Simulation summary

Task: estimate the LAK on r2SCAN geometries result for a Zn atom (bonded to 3 O; to 4 O without the defect; 1.77 Å from the defect) at an O vacancy (charge 0; the missing O was bonded to 1 In and 2 Zn; nearest metals Zn at 1.4 Å, In at 1.7 Å, Zn at 1.8 Å, In at 3.2 Å and Zn at 3.5 Å) in a-InGaZnO₄ (cooling rate 270 K/ps) (remark: such values missed their lab check; a learned potential made the glass; the structure isn't a minimum in HSE06).
Answer: ⁶⁷Zn NMR quadrupolar coupling parameter C_Q -31.5 MHz